- Pt5CuZn4 [No. 123]: r²SCAN ε2^inter(3 eV) 10, ε2^inter(5 eV) 5.9
- Y2Ni3PtIn2 [No. 156]: r²SCAN ε2^inter(3 eV) 7.5, ε2^inter(5 eV) 7.4
- Sm2Ir3Ge5 [No. 72]: r²SCAN ε2^inter(3 eV) 14, ε2^inter(5 eV) 11
- Ta2Nb4Mo [P-1]: r²SCAN ε2^inter(0.5 eV) 98, ε2^inter(0.75 eV) 32, ε2^inter(1 eV) 16, ε2^inter(1.25 eV) 14, ε2^inter(1.5 eV) 16, ε2^inter(2 eV) 20
- SrMgIn4 [No. 71]: r²SCAN ε2^inter(0.5 eV) 25, ε2^inter(0.75 eV) 27, ε2^inter(1 eV) 35, ε2^inter(1.25 eV) 39, ε2^inter(1.5 eV) 43, ε2^inter(2 eV) 31
- YbP [Fm-3m]: r²SCAN ε2^inter(3 eV) 4.9, ε2^inter(5 eV) 6.3
- Ti2AlB2 [No. 65]: r²SCAN ε2^inter(0.5 eV) 32, ε2^inter(0.75 eV) 30, ε2^inter(1 eV) 30, ε2^inter(1.25 eV) 26, ε2^inter(1.5 eV) 23, ε2^inter(2 eV) 16
- LaNi2Sb2 [No. 12]: r²SCAN ε2^inter(3 eV) 10, ε2^inter(5 eV) 12
- Hf3ZrCo2 [No. 26]: r²SCAN ε2^inter(0.5 eV) 48, ε2^inter(0.75 eV) 30, ε2^inter(1 eV) 23, ε2^inter(1.25 eV) 25, ε2^inter(1.5 eV) 27, ε2^inter(2 eV) 21
- LiTa2H6 [No. 12]: r²SCAN ε2^inter(3 eV) 6.2, ε2^inter(5 eV) 5.1
- NbVMoRu [No. 99]: r²SCAN ε2^inter(3 eV) 25, ε2^inter(5 eV) 14
- Mo2Fe3Co [P63/mmc]: r²SCAN ε2^inter(3 eV) 22, ε2^inter(5 eV) 9.3